DFT results

Calculations on an O atom (bonded to 1 In and 2 Ga; 3.84 Å from the defect) at interstitial H (charge -1; as a hydroxyl; nearest metals Zn at 2.4 Å, Zn at 2.5 Å, Ga at 2.5 Å, Ga at 2.5 Å and In at 2.8 Å) in amorphous InGaZnO4 with LAK on r2SCAN geometries (remark: such values missed their lab check; a learned potential made the glass; metals trap two of the electrons, and in HSE06 such forms are almost never as stable as charge +1) yield a C_Q(¹⁷O) of 4.20 MHz.